[rMS-RPBEl] Ta2CuO6 (space group P-1, triclinic) (remark: not the ground state): calculated band-gap energy = 1.00 eV [expt.: Ta2CuO6 (phase not stated): band gap 2.4 eV]
[HSE06 hybrid DFT] HfSn2SiO6 (space group R3, rhombohedral), nanosheet, 3 layers: calculated band-gap energy = 2.95 eV
[HSE06 hybrid DFT] LiYbPb, (11-20) film, about 10 Å thick, with Na for the outermost Li: calculated band-gap energy = 0.00 eV
[HSE06 hybrid DFT] IrCs2FCl5 (space group I4mm, tetragonal): calculated band-gap energy = 0.00 eV
[r2SCAN+D3(BJ)] SnHfS4 (space group C2/c, monoclinic), nanosheet, 2 layers: calculated band-gap energy = 1.36 eV
[DFT-LDA] VP4 (space group C2/c, monoclinic): calculated band-gap energy = 0.00 eV
[HSE06 hybrid DFT] Zn2MgRb2Se4 (space group C2/m, monoclinic), (010) face, 6.0 Å film: calculated band-gap energy = 1.53 eV
[SCAN+rVV10] KMgSbCl6 (space group P312), (11-20) surface, 13.4 Å film: calculated band-gap energy = 3.67 eV